Computed values

When the (10-10) surface of Hf6Sb2As in P-62m (19.4 Å film) is calculated with v2-sregTM (remark: doubtful: the cells may differ in a second way, such as a distortion that only some of them made, so their differences needn't come from the stated change), the density of states within about 0.2 eV of the Fermi level is 0.675 states/eV per atom.
We ran PET-MAD-S 1.6 (machine-learned potential) on SrPtZn in P4/nmm, no. 129 and found that its lowest optical phonon at the zone centre (negative if imaginary) is 70.20 cm⁻¹.
When rhombohedral LaFeO3 is calculated with PBEsol+DMFT, the largest lasting moment of a d shell in the paramagnet is 4.636 μB and the largest instantaneous moment of a d shell is 4.669 μB.
We ran DFT-HSE06 on the (110) surface of Fe4PtPd2Ni3 in P4mm (7.4 Å film) (remark: doubtful) and found that its work function is 4.40 eV.
When YCo2Zn in R3m is calculated with HISS, the magnetic moment is 0.76 μB per atom.
When ZrSnO4 in I4_1/a, no. 88 is calculated with rigid-ion Morse (force field) (remark: doubtful: the cell and its end members may not have kept one structure), the energy of mixing from ZrO2 and SnO2 in the P42/nmc structure is 11.34 meV/atom.
When lithium-site zinc (site 1 of 2) in Li2PbGeCl6 in R3, no. 146 (1 out of 6) is calculated with DFT-r2SCAN, the computed widest gap near the Fermi level is 2.789 eV and the computed gap between filled and empty levels is 0.713 eV.
When the (110) Fe5PtPdNi3 surface in P4mm, no. 99 (film thickness 7.3 Å) is calculated with DFT-PBEsol, the density of states within about 0.2 eV of the Fermi level is 1.054 states/eV per atom, the spin polarisation near the Fermi level is -62.36 % and the largest spin moment on one atom is 3.137 μB.
When double perovskite NaMgLaTeO6 is calculated with DFT-r2SCAN, the lattice constant a is 5.559 Å, the lattice constant b is 5.533 Å and the lattice constant c is 7.848 Å.
We ran r²SCAN+SOC on the (110) half-Heusler YbPdBi surface (film thickness 11.7 Å) (remark: doubtful) and found that its density of states within about 0.2 eV of the Fermi level is 5.434 states/eV per atom.
When Co2IrNi3GeSi5 in Pmm2 is calculated with SCAN+rVV10 (remark: doubtful: it includes the strain energy of another functional's geometry), the energy of mixing from Co3Ni3GeSi5 and Ir3Ni3GeSi5 in the Pmm2 structure is 30.36 meV/atom.
We ran HISS on a sheet of CaMgP2Se6 and found that its electron affinity is 3.68 eV.